First-principles data

1. orthorhombic AgPdO2 (silver palladium oxide) (Pmmm, no. 47): r2SCAN transverse wave speed cT in a polycrystalline solid 1.668 km/s, Debye temperature from elastic constants 236.1 K
2. Zr2Ti2PdPt3Si4 (Fmm2): PET-OMat-S (machine-learned potential) transverse wave speed cT in a polycrystalline solid 2.849 km/s, Debye temperature from elastic constants 361.3 K
3. CaAs2O6 (C2/m): optPBE-vdW transverse wave speed cT in a polycrystalline solid 2.708 km/s, Debye temperature from elastic constants 362.8 K
4. triclinic YLu3S8 (yttrium lutetium sulfide) (P1, no. 1): r2SCAN transverse wave speed cT in a polycrystalline solid 2.577 km/s, Debye temperature from elastic constants 306.1 K
5. monoclinic Pd2Rb4Se3S (Cm, no. 8): MACE-MPA-0 (machine-learned potential) transverse wave speed cT in a polycrystalline solid 1.577 km/s, Debye temperature from elastic constants 169.5 K
6. triclinic InSr2NaI2Br4 (P1, no. 1): MACE-MPA-0 (machine-learned potential) transverse wave speed cT in a polycrystalline solid 1.193 km/s, Debye temperature from elastic constants 116.0 K
7. monoclinic Ag4Tl2KRbTe4 (C2/m, no. 12): r2SCAN transverse wave speed cT in a polycrystalline solid 1.488 km/s, Debye temperature from elastic constants 156.0 K
8. monoclinic Mn2SnSe4 (manganese tin selenide) (P2/m, no. 10): PBEsol (remark: doubtful: it relaxed to a cell whose proportions differ from the given one's by over 8%) transverse wave speed cT in a polycrystalline solid 2.270 km/s, Debye temperature from elastic constants 270.0 K